Simulation summary

GGA-PBEsol predicts that H1 N1 Sr1 (I4mm) has a single-crystal elastic constant C13 of 25.26 GPa, a single-crystal elastic constant C33 of 135.5 GPa, a single-crystal elastic constant C44 of 8.35 GPa and a Poisson's ratio νH in the Hill approximation of 0.322.